Simulation summary

[MACE-MPA-0+D3(BJ) (machine-learned potential)] ordered BiOBr0.5Cl0.5 (#74): heat of formation = -1.50 eV/atom